First-principles data

Formula & Symmetry & Method & Result \\
\hline
C10H8Cl2CoN2 & P-1 & r2SCAN+rVV10 & effective mass of electrons 17.00 m₀ \\
CuAmOS & P4/nmm & r2SCAN & mean Bader atomic volume of copper 12.2 Å3; mean Bader atomic volume of americium 18.1 Å3; mean Bader atomic volume of oxygen 11.6 Å3; mean Bader atomic volume of sulfur 21.5 Å3 \\
Li3SmBi2 & P-3m1 & r2SCAN & plasma frequency 0.52 eV; √⟨v_F²⟩ 3.08 ×10⁵ m/s; λ × ρ_0 604 ×10⁻¹⁶ Ω m²; ħω_p,min 0.42 eV; maximum plasma frequency 0.69 eV; ρλ product along the best axis 414 ×10⁻¹⁶ Ω m² \\
CaHf2Zn9 & R-3m & r2SCAN & shear modulus 57.4 GPa; E 144 GPa; Poisson's ratio (μ) 0.25; density 8.30 g cm⁻³; incompressibility K 96.8 GPa; universal anisotropy factor A_U 0.02 \\
SrMg5Ir2 & Immm & r2SCAN & L* value 81; a* (CIELAB colour) -1; color parameter b* 8; CIELAB chroma 9 \\
ZrTi2C3 & P-3m1 & r2SCAN & ε_2 at 0.5 eV excluding the intraband (Drude) term 33; ε_2 at 0.75 eV excluding the intraband (Drude) term 33; ε_2 at 1 eV excluding the intraband (Drude) term 26; ε_2 at 1.25 eV excluding the intraband (Drude) term 21; ε_2 at 1.5 eV excluding the intraband (Drude) term 19; ε_2 at 2 eV excluding the intraband (Drude) term 15 \\
V12AlSn3 & Pmmm & r2SCAN & elastic stiffness constant C44 62.5 GPa; elastic stiffness constant C55 60.0 GPa; elastic stiffness constant C66 58.4 GPa \\
BaCe(CO3)2F & R-3m & r2SCAN+U & m(Ce) 0.94 μ_B \\